Formula, Space group, Functional, Remark, Result, measured
Ba2ZnP2, #72, r2SCAN and r2SCAN+rVV10, -, electronic dielectric constant 8.44; lattice contribution to the permittivity ε_latt 11.8; optical refractive index 2.91; birefringence 0.339; sub-bandgap reflectance 0.238; optical polarizability 24.0 Å³ per formula unit, -
Rb2KNiF6, #139, hybrid DFT (HSE06), -, electronic dielectric constant 2.21; optical refractive index 1.49; birefringence 0.021; sub-bandgap reflectance 0.038; optical polarizability 11.4 Å³ per formula unit, -
ZnFeP2O7, #2, hybrid DFT (HSE06), -, electronic dielectric constant 2.94; optical refractive index 1.71; birefringence 0.033; sub-bandgap reflectance 0.069; optical polarizability 11.4 Å³ per formula unit, -
ZnHf(SO4)3, #161, DFT (r2SCAN), has imaginary modes, electronic dielectric constant 2.58; optical refractive index 1.61; birefringence 0.016; sub-bandgap reflectance 0.054; optical polarizability 20.5 Å³ per formula unit; highest polar longitudinal optical phonon frequency 1326 cm^-1, -
Mg10FeO11, #2, hybrid DFT (HSE06), -, electronic dielectric constant 3.12; optical refractive index 1.77; birefringence 0.003; sub-bandgap reflectance 0.077; optical polarizability 20.4 Å³ per formula unit, -
breathing pyrochlore CuGaCr4S8, -, hybrid DFT (HSE06), -, electronic dielectric constant 8.16; optical refractive index 2.86; birefringence 0.000; sub-bandgap reflectance 0.232; optical polarizability 41.3 Å³ per formula unit, -
CaC2O4, #53, hybrid DFT (HSE06), -, electronic dielectric constant 2.16; optical refractive index 1.47; birefringence 0.129; sub-bandgap reflectance 0.036; optical polarizability 7.28 Å³ per formula unit, -
Ba5TeS4, #12, r2SCAN and r2SCAN+rVV10, -, electronic dielectric constant 4.67; lattice contribution to the permittivity ε_latt 8.40; optical refractive index 2.16; birefringence 0.008; sub-bandgap reflectance 0.135; optical polarizability 45.4 Å³ per formula unit, -
hexagonal FeInO3, -, hybrid DFT (HSE06), -, electronic dielectric constant 4.74; optical refractive index 2.18; birefringence 0.008; sub-bandgap reflectance 0.137; optical polarizability 7.83 Å³ per formula unit, -
cubic CaF2, -, hybrid DFT (HSE06), -, electronic dielectric constant 2.11; optical refractive index 1.45; birefringence 0.000; sub-bandgap reflectance 0.034; optical polarizability 2.60 Å³ per formula unit, "electronic permittivity 2.045 (fluorite), refractive index 1.434 (fluorspar, at 589 nm); CaF2 (Fm-3m): size of the birefringence 0.0025 (evaporated film, from columnar microstructure, optic axis normal to film)"
Cd2TeSe, #115, r2SCAN and r2SCAN+rVV10, -, electronic dielectric constant 7.11; lattice contribution to the permittivity ε_latt 3.25; optical refractive index 2.67; birefringence 0.003; sub-bandgap reflectance 0.207; optical polarizability 20.1 Å³ per formula unit, -
Sr3ZnO4, #65, hybrid DFT (HSE06), -, electronic dielectric constant 3.74; optical refractive index 1.93; birefringence 0.041; sub-bandgap reflectance 0.101; optical polarizability 14.2 Å³ per formula unit, -
GaAl4Sb5, #44, hybrid DFT (HSE06), -, electronic dielectric constant 10.5; optical refractive index 3.25; birefringence 0.014; sub-bandgap reflectance 0.280; optical polarizability 52.7 Å³ per formula unit, -
Sr3MgCoO6, #15, hybrid DFT (HSE06), -, electronic dielectric constant 4.24; optical refractive index 2.06; birefringence 0.045; sub-bandgap reflectance 0.120; optical polarizability 17.5 Å³ per formula unit, -
Mg5CdO6, #12, hybrid DFT (HSE06), -, electronic dielectric constant 3.29; optical refractive index 1.81; birefringence 0.005; sub-bandgap reflectance 0.084; optical polarizability 12.4 Å³ per formula unit, -
Ba2(C3O3N3)(OCN), #2, DFT (r2SCAN), -, electronic dielectric constant 3.05; lattice contribution to the permittivity ε_latt 5.32; optical refractive index 1.75; birefringence 0.296; sub-bandgap reflectance 0.074; optical polarizability 18.7 Å³ per formula unit, -
La3Cu3Sb4, #220, DFT (r2SCAN), -, electronic dielectric constant 21.7; lattice contribution to the permittivity ε_latt 5.75; optical refractive index 4.66; birefringence 0.000; sub-bandgap reflectance 0.418; optical polarizability 50.4 Å³ per formula unit, -
K5ThF9, Cmc21, hybrid DFT (HSE06), -, electronic dielectric constant 2.00; optical refractive index 1.42; birefringence 0.013; sub-bandgap reflectance 0.030; optical polarizability 15.8 Å³ per formula unit, "K5ThF9 (phase not stated): refractive index 1.403 (at 589 nm, middle principal value)"
CdZnS2, #156, DFT (r2SCAN), -, electronic dielectric constant 5.44; lattice contribution to the permittivity ε_latt 3.44; optical refractive index 2.33; birefringence 0.050; sub-bandgap reflectance 0.160; optical polarizability 12.8 Å³ per formula unit, -
Mn2PtSe6, #12, hybrid DFT (HSE06), -, electronic dielectric constant 17.9; optical refractive index 4.23; birefringence 1.876; sub-bandgap reflectance 0.381; optical polarizability 40.2 Å³ per formula unit, -
CsNdO2, P63/mmc, DFT (r2SCAN), -, electronic dielectric constant 3.90; lattice contribution to the permittivity ε_latt 14.8; optical refractive index 1.97; birefringence 0.079; sub-bandgap reflectance 0.107; optical polarizability 9.51 Å³ per formula unit, -
SrGe4O9, P321, DFT (r2SCAN), -, electronic dielectric constant 3.21; lattice contribution to the permittivity ε_latt 9.32; optical refractive index 1.79; birefringence 0.002; sub-bandgap reflectance 0.080; optical polarizability 18.0 Å³ per formula unit, -
BaCa2(PO4)2, #148, hybrid DFT (HSE06), -, electronic dielectric constant 2.94; optical refractive index 1.71; birefringence 0.011; sub-bandgap reflectance 0.069; optical polarizability 15.3 Å³ per formula unit, -
CrSbF10, #14, r2SCAN+U+rVV10 and HSE06, -, electronic dielectric constant 2.31; lattice contribution to the permittivity ε_latt 2.14; optical refractive index 1.52; birefringence 0.005; sub-bandgap reflectance 0.043; optical polarizability 11.2 Å³ per formula unit, -
NbN2F5, #44, r2SCAN and r2SCAN+rVV10, -, electronic dielectric constant 2.08; lattice contribution to the permittivity ε_latt 1.51; optical refractive index 1.44; birefringence 0.058; sub-bandgap reflectance 0.033; optical polarizability 8.10 Å³ per formula unit, -
Tl2HgSnTe4, I-42m, r2SCAN and r2SCAN+rVV10, -, electronic dielectric constant 13.6; lattice contribution to the permittivity ε_latt 18.0; optical refractive index 3.69; birefringence 0.313; sub-bandgap reflectance 0.329; optical polarizability 50.2 Å³ per formula unit, -
BaCu(SeO4)2, P-1, r2SCAN and HSE06, -, electronic dielectric constant 3.11; lattice contribution to the permittivity ε_latt 5.45; optical refractive index 1.76; birefringence 0.100; sub-bandgap reflectance 0.076; optical polarizability 16.4 Å³ per formula unit, -
Na2Cd3(P2O7)2, #2, hybrid DFT (HSE06), -, electronic dielectric constant 2.74; optical refractive index 1.65; birefringence 0.030; sub-bandgap reflectance 0.061; optical polarizability 24.7 Å³ per formula unit, -
InAl2N3, #36, DFT (r2SCAN), -, electronic dielectric constant 5.06; lattice contribution to the permittivity ε_latt 4.68; optical refractive index 2.25; birefringence 0.047; sub-bandgap reflectance 0.148; optical polarizability 9.77 Å³ per formula unit, -
anglesite (PbSO4), Pnma, DFT (r2SCAN), has imaginary modes, electronic dielectric constant 3.52; optical refractive index 1.88; birefringence 0.019; sub-bandgap reflectance 0.093; optical polarizability 8.71 Å³ per formula unit; highest polar longitudinal optical phonon frequency 1223 cm^-1, "refractive index 1.88 (at 589 nm), size of the birefringence 0.017 (anglesite, single crystal, at 589 nm, natural gem crystal)"
LiIrF6, #148, hybrid DFT (HSE06), -, electronic dielectric constant 2.50; optical refractive index 1.58; birefringence 0.002; sub-bandgap reflectance 0.051; optical polarizability 7.82 Å³ per formula unit, -
Ruddlesden–Popper Nd2Ti2O5S2, -, DFT (r2SCAN), -, electronic dielectric constant 6.20; lattice contribution to the permittivity ε_latt 79.7; optical refractive index 2.49; birefringence 0.006; sub-bandgap reflectance 0.182; optical polarizability 26.1 Å³ per formula unit, -